Calculated properties

trigonal AlGaN2 (No. 156)
functional: PBEsol
volume: 10.9 Å³ per atom